Computed values

Y₆MoO₁₂ (R-3, rhombohedral), (0001) surface plane, outermost layer 3 O, subsurface 3 O and 3 Y, from the bulk band edges by HSE06 -> CBM depth below vacuum 3.36 eV
actinium(III) chloride (AcCl₃) (P6₃/m, hexagonal), (11-20) surface plane, outermost layer Cl, subsurface Cl, from the bulk band edges by HSE06 -> CBM depth below vacuum 2.34 eV
MgVN₂ (P2/c, monoclinic), (111) surface plane, outermost layer MgVN₂, subsurface MgVN₂, from the bulk band edges by r2SCAN -> CBM depth below vacuum 3.10 eV
barium hydride nitride (Ba₂NH) (R-3m, rhombohedral), (0001) surface plane, outermost layer half a plane of H, subsurface Ba, from the bulk band edges by HSE06 -> CBM depth below vacuum 1.93 eV
spinel Y₂CdS₄ (Fd-3m, cubic), (110) surface plane, outermost layer half a plane of Y, subsurface S, from the bulk band edges by r2SCAN+rVV10 -> CBM depth below vacuum 4.04 eV
Y7ScO12 (C2/c), (001) surface, ending in Y over Y2O6, from the bulk band edges by r2SCAN -> CBM depth below vacuum 0.41 eV
CuC₄ONH₇Cl (C2/m, monoclinic), (010) surface plane, outermost layer 2 H, subsurface Cl, from the bulk band edges by HSE06 -> CBM depth below vacuum 2.26 eV
NbVO₅ (Pnma, orthorhombic), (011) surface plane, outermost layer O, subsurface half a plane of O and V, from the bulk band edges by r2SCAN -> CBM depth below vacuum 6.88 eV
Hg₂Cd₃SeS₄ (I-4m2, tetragonal), (001) surface plane, outermost layer half a plane of Hg, subsurface Se, from the bulk band edges by HSE06 -> CBM depth below vacuum 4.72 eV
CaZnF4 (I41/a), (112) surface, ending in F over 2 F, from the bulk band edges by r2SCAN -> CBM depth below vacuum 3.09 eV
BaBi2O4 (C2/m), (100) surface, ending in Bi over O, from the bulk band edges by HSE06 -> CBM depth below vacuum 1.55 eV
Ca2W3O8 (Cm), (22-3) surface, ending in WO2 (out of Ca2W3O8) over Ca2W2O6 (out of Ca2W3O8) and Ca2W3O8, from the bulk band edges by HSE06 -> CBM depth below vacuum 2.68 eV
Mg(BF₄)F (C2/c, monoclinic), (110) surface plane, outermost layer half a plane of F, subsurface B, half a plane of F and 2 F, from the bulk band edges by HSE06 -> CBM depth below vacuum 2.20 eV
strontium zinc niobate (Sr₃ZnNb₂O₉) (P-3m1, trigonal), (10-11) surface plane, outermost layer half a plane of ZnO₂, subsurface SrO, from the bulk band edges by r2SCAN -> CBM depth below vacuum 2.58 eV
BaMg₂Si₂O₇ (C2/c, monoclinic), (001) surface plane, outermost layer MgO, subsurface O, from the bulk band edges by HSE06 -> CBM depth below vacuum 0.63 eV
In2TiO3 (Pnma), (101) surface, ending in In over In and O, from the bulk band edges by r2SCAN+U -> CBM depth below vacuum 3.37 eV